{"formula": "Sr-substituted m-phase ZrO2 (P21/c) with a Sr cation fraction of 3.12% and a compensating O-vacancy fraction of 1.56%", "case": "relaxed lattice parameters and positions (zero stress), one Zr31SrO63 SQS, no configurational averaging", "xc": "DFT-PBEsol", "remark": "not checked against measurements", "total energy difference with respect to the polar Pca2_1 polymorph [meV per formula unit]": -40.0}
{"formula": "antipolar Pbca phase of ZrO2 with 12.5% of the cations replaced by Gd, another 6.25% by Ti and 3.12% of the O atoms removed for charge compensation", "case": "relaxed lattice parameters and positions (zero stress), one Zr26Gd4Ti2O62 SQS, no configurational averaging", "xc": "HSE06 on r²SCAN+rVV10 geometries", "remark": "not checked against measurements; the polar phase is strongly distorted", "total energy difference with respect to the polar Pca2_1 polymorph [meV per formula unit]": 2.6}
{"formula": "titanium-doped HfO2, antipolar orthorhombic phase (Pbca), dopant concentration 6.25% of cation sites", "case": "relaxed lattice parameters and positions (zero stress), one Hf30Ti2O64 SQS, no configurational averaging", "xc": "DFT (r2SCAN)", "remark": "not checked against measurements", "total energy difference with respect to the polar Pca2_1 polymorph [meV per formula unit]": -12.7}
{"formula": "lanthanum–gadolinium co-doped tetragonal ZrO2 (P42/nmc), on 3.12% and 3.12% of cation sites respectively, with 1.56% of O sites vacant as compensation", "case": "relaxed lattice parameters and positions (zero stress), one Zr30LaGdO63 SQS, no configurational averaging", "xc": "DFT (r2SCAN)", "remark": "the same calculation in r2SCAN+rVV10 missed its lab check", "total energy difference with respect to the polar Pca2_1 polymorph [meV per formula unit]": 4.5}
{"formula": "La-substituted m-phase Hf0.5Zr0.5O2 (P21/c) with a La cation fraction of 12.5% and a compensating O-vacancy fraction of 3.12%", "case": "relaxed lattice parameters and positions (zero stress), one Hf14Zr14La4O62 SQS, no configurational averaging", "xc": "HSE06 on r²SCAN+rVV10 geometries", "remark": "not checked against measurements", "total energy difference with respect to the polar Pca2_1 polymorph [meV per formula unit]": -27.5}
{"formula": "yttrium–scandium co-doped tetragonal Hf0.5Zr0.5O2 (P42/nmc), on 3.12% and 3.12% of cation sites respectively, with 1.56% of O sites vacant as compensation", "case": "relaxed lattice parameters and positions (zero stress), one Hf15Zr15YScO63 SQS, no configurational averaging", "xc": "DFT-PBEsol", "remark": "the same calculation in r2SCAN+rVV10 missed its lab check", "total energy difference with respect to the polar Pca2_1 polymorph [meV per formula unit]": 23.7}
{"formula": "orthorhombic antipolar Hf0.5Zr0.5O2 (space group No. 61, Pbca) containing uncompensated oxygen vacancies on 1.56% of the O sublattice", "case": "relaxed lattice parameters and positions (zero stress), one Hf16Zr16O63 SQS, no configurational averaging", "xc": "DFT-PBEsol", "remark": "not checked against measurements", "total energy difference with respect to the polar Pca2_1 polymorph [meV per formula unit]": -15.7}
{"formula": "B-substituted m-phase Hf0.5Zr0.5O2 (P21/c) with a B cation fraction of 12.5% and a compensating O-vacancy fraction of 3.12%", "case": "relaxed lattice parameters and positions (zero stress), one Hf14Zr14B4O62 SQS, no configurational averaging", "xc": "HSE06 on r²SCAN+rVV10 geometries", "remark": "not checked against measurements", "total energy difference with respect to the polar Pca2_1 polymorph [meV per formula unit]": -79.3}
{"formula": "Sc-doped monoclinic Hf0.5Zr0.5O2 (P21/c) with 6.25% of cation sites doped, charge-compensating O vacancies on 1.56% of O sites and uncompensated O vacancies on a further 3.12%", "case": "relaxed lattice parameters and positions (zero stress), one Hf15Zr15Sc2O61 SQS, no configurational averaging", "xc": "DFT-PBEsol", "remark": "not checked against measurements", "total energy difference with respect to the polar Pca2_1 polymorph [meV per formula unit]": -41.6}
{"formula": "P21/c monoclinic Hf0.5Zr0.5O2 with cation-site V (12.5%) and anion-site N (6.25%)", "case": "relaxed lattice parameters and positions (zero stress), one Hf14Zr14V4O60N4 SQS, no configurational averaging", "xc": "DFT-PBEsol", "remark": "not checked against measurements", "total energy difference with respect to the polar Pca2_1 polymorph [meV per formula unit]": -43.2}
{"formula": "antipolar orthorhombic (Pbca) Hf0.5Zr0.5O2 with Ge on 6.25% of the cation sites", "case": "stress-free, one quasi-random Hf15Zr15Ge2O64 cell", "xc": "DFT (r2SCAN)", "remark": "not checked against measurements", "total energy difference with respect to the polar Pca2_1 polymorph [meV per formula unit]": 16.6}
{"formula": "Te-doped orthorhombic Pbcn Hf0.5Zr0.5O2 with 3.12% of cation sites doped", "case": "relaxed lattice parameters and positions (zero stress), one Zr16Hf15TeO64 SQS, no configurational averaging", "xc": "DFT-PBEsol", "remark": "not checked against measurements", "total energy difference with respect to the polar Pca2_1 polymorph [meV per formula unit]": 86.5}
{"formula": "lutetium and tantalum co-doped tetragonal-phase Hf0.5Zr0.5O2 (P42/nmc), at 3.12% and 3.12% of cation sites, respectively", "case": "relaxed lattice parameters and positions (zero stress), one Hf15Zr15LuTaO64 SQS, no configurational averaging", "xc": "DFT-PBEsol", "remark": "the same calculation in r2SCAN+rVV10 missed its lab check", "total energy difference with respect to the polar Pca2_1 polymorph [meV per formula unit]": 48.5}
{"formula": "monoclinic HfO2 (P21/c) with compensating vacancies on 3.12% of the O sites and 12.5 cat.% Al successively filling adjacent cation planes perpendicular to the b axis of the polar phase", "case": "unstrained Hf28Al4O62 supercell", "xc": "HSE06 on r²SCAN+rVV10 geometries", "remark": "not checked against measurements", "total energy difference with respect to the polar Pca2_1 polymorph [meV per formula unit]": -71.8}
{"formula": "yttrium-doped tetragonal ZrO2 (P42/nmc) with a dopant cation fraction of 12.5%, compensating oxygen vacancies at a site fraction of 3.12% and the dopants filling neighboring cation planes one by one along the polar phase's c direction", "case": "unstrained Zr28Y4O62 supercell", "xc": "r²SCAN+rVV10", "remark": "this method missed its lab check; the polar phase is strongly distorted", "total energy difference with respect to the polar Pca2_1 polymorph [meV per formula unit]": -34.2}
{"formula": "yttrium and tantalum co-doped Hf0.5Zr0.5O2, antipolar orthorhombic phase (Pbca), at 6.25% and 6.25% of cation sites, respectively", "case": "relaxed lattice parameters and positions (zero stress), one Hf14Zr14Y2Ta2O64 SQS, no configurational averaging", "xc": "DFT (r2SCAN)", "remark": "not checked against measurements", "total energy difference with respect to the polar Pca2_1 polymorph [meV per formula unit]": -12.9}
{"formula": "t-phase Hf0.5Zr0.5O2 (space group P42/nmc) with 25 cation% Ce", "case": "relaxed lattice parameters and positions (zero stress), one Hf12Zr12Ce8O64 SQS, no configurational averaging", "xc": "DFT-PBEsol", "remark": "the same calculation in r2SCAN+rVV10 missed its lab check", "total energy difference with respect to the polar Pca2_1 polymorph [meV per formula unit]": -3.4}
{"formula": "Ta/N co-substituted tetragonal HfO2 of space group P42/nmc, with Ta on 6.25% of cation sites and N on 3.12% of anion sites", "case": "relaxed lattice parameters and positions (zero stress), one Hf30Ta2O62N2 SQS, no configurational averaging", "xc": "HSE06 on r²SCAN+rVV10 geometries", "remark": "the same calculation in r2SCAN+rVV10 missed its lab check; the tetragonal cell is distorted, and is tetragonal only on average", "total energy difference with respect to the polar Pca2_1 polymorph [meV per formula unit]": 59.7}
{"formula": "antipolar Pbca phase of ZrO2 with 6.25% of the cations replaced by Al, another 6.25% by Sc and 3.12% of the O atoms removed for charge compensation", "case": "relaxed lattice parameters and positions (zero stress), one Zr28Al2Sc2O62 SQS, no configurational averaging", "xc": "DFT (r2SCAN)", "remark": "not checked against measurements; a more distorted form of the stress-free polar phase is lower", "total energy difference with respect to the polar Pca2_1 polymorph [meV per formula unit]": -1.3}
{"formula": "vacancy-compensated Sm-doped Hf0.5Zr0.5O2 in the antipolar Pbca structure, 6.25% Sm on cation sites, 1.56% V_O on O sites", "case": "relaxed lattice parameters and positions (zero stress), one Hf15Zr15Sm2O63 SQS, no configurational averaging", "xc": "DFT-PBEsol", "remark": "not checked against measurements", "total energy difference with respect to the polar Pca2_1 polymorph [meV per formula unit]": -9.1}
{"formula": "yttrium–titanium co-doped tetragonal ZrO2 (P42/nmc), on 12.5% and 6.25% of cation sites respectively, with 3.12% of O sites vacant as compensation", "case": "relaxed lattice parameters and positions (zero stress), one Zr26Y4Ti2O62 SQS, no configurational averaging", "xc": "DFT (r2SCAN)", "remark": "the same calculation in r2SCAN+rVV10 missed its lab check; the polar phase is strongly distorted", "total energy difference with respect to the polar Pca2_1 polymorph [meV per formula unit]": -24.0}
{"formula": "vacancy-compensated Bi-doped ZrO2 in the antipolar Pbca structure, 18.8% Bi on cation sites, 4.69% V_O on O sites", "case": "relaxed lattice parameters and positions (zero stress), one Zr26Bi6O61 SQS, no configurational averaging", "xc": "HSE06 on r²SCAN+rVV10 geometries", "remark": "not checked against measurements; a more distorted form of the stress-free polar phase is lower", "total energy difference with respect to the polar Pca2_1 polymorph [meV per formula unit]": 12.0}
{"formula": "tetragonal (P42/nmc) Hf0.5Zr0.5O2 with Ti on 12.5% of the cation sites", "case": "stress-free, one quasi-random Hf14Zr14Ti4O64 cell", "xc": "DFT (LDA)", "remark": "the same calculation in r2SCAN+rVV10 missed its lab check; the tetragonal cell is distorted, and is tetragonal only on average", "total energy difference with respect to the polar Pca2_1 polymorph [meV per formula unit]": 28.6}
{"formula": "m-ZrO2 (P21/c) with 12.5 cat.% Ge filling consecutive cation layers one by one along the polar phase's a axis", "case": "unstrained Zr28Ge4O64 supercell", "xc": "DFT-PBEsol", "remark": "not checked against measurements", "total energy difference with respect to the polar Pca2_1 polymorph [meV per formula unit]": -33.9}